| formula | space group | functional | remark | result |
|---|---|---|---|---|
| hexagonal La5Ge3 | P63/mcm | HSE06+D3 | - | energy of formation -0.8 eV/atom |
| monoclinic Ba2ZnSi2O7 | C2/c | revPBE+D3 | of the electrons alone, at long wavelengths | refractive index 1.77; birefringence 0.0279 |